Simulation summary

tetragonal TaRuCu2 (I4/mmm, No. 139), Ni_Ru, 1 out of 9; SevenNet-l3i5 (machine-learned potential); substitutional energy: -0.24 eV
tetragonal Co2Ni3Cu2 (I4mm, No. 107), v_Cu⁰ (next to 8 Cu and 4 Ni), 35-atom host supercell, chemical potentials taken from the elemental phases; PET-OMat-S (machine-learned potential); E_form: 1.21 eV
tetragonal SnGe5 (P-4m2, No. 115), P_Ge (site 3 of 6), 1 out of 20; r2SCAN; cell parameter a: 4.136 Å; lattice parameter c: 17.35 Å; mean distance between the dopant and its 4 nearest neighbours: 2.442 Å; atomic volume change ΔΩ/Ω0: -0.127 %
tetragonal V5RuGe2 (P-4m2, No. 115); HSE06; N(E) within ~0.4 eV of EF: 0.397 states/eV per atom
orthorhombic ScAgTiS4 (Imma, No. 74), Ga_Ti, 1 out of 4; AM05; substitutional energy: 3.10 eV
orthorhombic Ti3Nb3Si4 (Amm2, No. 38), Hf_Ti (6-fold site), 1 out of 9; r2SCAN; N(E) within ~0.4 eV of EF: 0.368 states/eV per atom
NaMg2AlS4 (I-42m), (100) surface, 12.0 Å film; r2SCAN; CBM depth below vacuum: 3.54 eV
triclinic HfTi2CrC4 (P-1, No. 2); PBEsol; N(E) within ~0.4 eV of EF: 0.423 states/eV per atom; DOS spin polarization near EF: 31.68 %; largest atomic spin magnetic moment: 1.025 Bohr magnetons
hexagonal YInO3 (P63cm, No. 185), Ru_In, 1 out of 6; r2SCAN+D3(BJ)-ATM; total spin magnetic moment of the cell: 3 Bohr magnetons
trigonal HfTaSSe3 (P3m1, No. 156); optB88-vdW; N(E) within ~0.4 eV of EF: 0.369 states/eV per atom
monoclinic PbSnSSe (Pm, No. 6); HSE06; theoretical energy gap: 1.03 eV
orthorhombic Y2Co2Ga (Cmmm, No. 65), (100) facet, thickness t = 3.7 Å; HSE06; magnetization M: 0.43 μB/atom
tetragonal Sr2MnReSi2 (P-4m2, No. 115); PBEsol; N(E) within ~0.4 eV of EF: 0.738 states/eV per atom; DOS spin polarization near EF: 2.48 %; modulus of rigidity (Hill average): 22.50 GPa; Young's modulus (Voigt–Reuss–Hill average): 51.79 GPa; largest atomic spin magnetic moment: 2.603 Bohr magnetons; ν (Hill average): 0.151
orthorhombic SnGeO4 (Cmmm, No. 65), As_O (next to 2 Ge and 1 Sn), 1 out of 16; MACE-MPA-0+D3(BJ) (machine-learned potential); substitutional energy: 7.02 eV
Si8C2Sn5Ge (Amm2); r2SCAN; average distance d_avg from Sn to the 4 nearest atoms: 2.558 Å
tetragonal NaFeP (P4/nmm, No. 129), (101) facet, thickness t = 9.8 Å; r2SCAN; nearest-neighbor distance averaged over all atoms: 2.416 Å; film thickness measured between the outermost atomic centers: 9.282 Å; minimum interatomic distance: 2.155 Å
tetragonal Zr2Nb (P4/nmm, No. 129), (100) facet, thickness t = 8.3 Å; optB88-vdW; N(E) within ~0.2 eV of EF: 1.419 states/eV per atom
C11b Cr2Al, Ni_Cr, 1 out of 18; PBEsol; substitutional energy: -0.39 eV
tetragonal Au4Al (I4/m, No. 87), (100) facet, thickness t = 10.8 Å; r2SCAN+SOC; N(E) within ~0.2 eV of EF: 0.288 states/eV per atom
orthorhombic CsRbKCdF5 (Imm2, No. 44); PBEsol; theoretical energy gap: 4.28 eV
trigonal InGa3P2As2 (P3m1, No. 156), P_As⁰ (next to 4 Ga), supercell size: 32 atoms; r2SCAN; theoretical widest gap in the density of states around EF: 0.991 eV; theoretical highest occupied to lowest unoccupied eigenvalue gap: 0.991 eV
kesterite Cu2ZnSnS4, Si_Zn, 1 out of 4; PET-OMat-S (machine-learned potential); substitutional energy: 1.88 eV
hexagonal UPdIn (P-62m, No. 189); r2SCAN; ΔHf: -0.48 eV per atom
Sc3Se (Cmcm), (001) surface, 4.2 Å film; HSE06; N(E) within ~0.2 eV of EF: 0.921 states/eV per atom
rhombohedral Ba2AuN (R3m, No. 160); BEEF-vdW (remark: doubtful); CBM effective mass: 0.46 m_0
monoclinic Ag2HgGeSTe3 (Cm, No. 8), Se_S, 1 out of 4; r2SCAN+rVV10; substitutional energy: 0.19 eV
tetragonal Rb2CrCl4 (I4/mmm, No. 139); PBEsol+U; N(E) within ~0.2 eV of EF: 0.064 states/eV per atom; DOS spin polarization near EF: 100 %; largest atomic spin magnetic moment: 3.849 Bohr magnetons [experiment: ordered moment = 3.8 μB (K2NiF4 type, for Cr, 4.3 K, neutron scattering)]
tetragonal Sc4ZrRh5 (P4/mmm, No. 123); PBEsol; volume per atom: 16.4 Å³/atom
paolovite (Pd2Sn), (010) facet, thickness t = 6.5 Å; r2SCAN (remark: doubtful); N(E) within ~0.2 eV of EF: 0.579 states/eV per atom
cubic NiAlP (F-43m, No. 216), (110) facet, thickness t = 11.5 Å; LDA (remark: doubtful: it includes the strain energy of another functional's geometry); surface energy γ: 1.42 J/m2
monoclinic LaInZnTe3 (P21/m, No. 11); PBEsol; theoretical minimum direct band gap: 0.785 eV
monoclinic NbWSnS6 (Cm, No. 8), nanosheet, number of layers: 2; optB86b-vdW; workfunction: 5.94 eV